Calculated properties

PBE+D3(BJ) gives V<sub>Se</sub> (q = 0) (3-fold site) in orthorhombic CdBe<sub>4</sub>SSe<sub>4</sub> (Imm2, #44) (30-atom cell, from the pure elements) (remark: doubtful: it includes the strain energy of another functional's geometry) a formation energy of 3.69 eV.

DFT-PBE predicts that the (001) surface plane of cubic PdSi (palladium monosilicide) (P2<sub>1</sub>3, #198) (9.8 Å film) has a D(E) averaged from about 0.2 eV below to about 0.2 eV above E<sub>F</sub> of 0.388 states/eV per atom.

HSE06@PBE predicts that monoclinic Mg<sub>2</sub>GeSiN<sub>4</sub> (P2<sub>1</sub>, #4) has a calculated E<sub>g</sub> of 4.89 eV.

r2SCAN+rVV10 predicts that Ti substituting for Sb (site 2 of 2) in GeBi2Sb2Se7 (P3m1) (1 in 6) has a M<sub>tot</sub> per cell of 1 μ_B and a maximum spin magnetic moment on a single atom of 0.844 μ_B.

DFT-PBEsol gives V<sub>Ge</sub> (q = 0) (next to 2 Ge and 2 Sn) in orthorhombic Si<sub>3</sub>Ge<sub>2</sub>Sn (Imm2, #44) (30-atom cell, from the pure elements) a formation energy of 1.25 eV.

DFT-PBEsol predicts that the (0001) surface of CoNi2 (P-3m1) (12.0 Å film) has an electron work function of 5.05 eV.

DFT-PBE gives orthorhombic LaNiGa<sub>2</sub>(100) surface (Cmmm, #65) (6.4 Å film) an electron work function of 3.63 eV.

DFT (LDA) predicts that C54 titanium disilicide(001) surface (Fddd, #70) (10.7 Å film) has an electron work function of 3.93 eV. Measurements on TiSi2 (Fddd) find a work function of 4.1 eV.

DFT-PBEsol predicts that Cl<sub>S</sub> in sulvanite-type copper tantalum sulfide (12.5% Cl) (remark: doubtful: the moment doesn't fit the electron count, so bands are partly filled on this k-mesh) has a M<sub>tot</sub> per cell of 0.724 μ_B and a maximum spin magnetic moment on a single atom of 0.263 μ_B.

SevenNet-l3i5+D3(BJ) (machine-learned potential) predicts that a neutral Zr-on-Hf antisite in Hf2ZrTiO8 (P-42m) (24-atom cell, from the pure elements) has a formation energy of 0.61 eV.

DFT-PBE predicts that the (110) surface of HgLi3 (Fm-3m) (9.2 Å film) has a D(E) averaged from about 0.2 eV below to about 0.2 eV above E<sub>F</sub> of 0.503 states/eV per atom.

DFT-PBE predicts that a nanosheet of rhombohedral Ta<sub>2</sub>Mo<sub>2</sub>O<sub>11</sub> (R-3m, #166) (1 layer) has an electron affinity χ of 5.91 eV.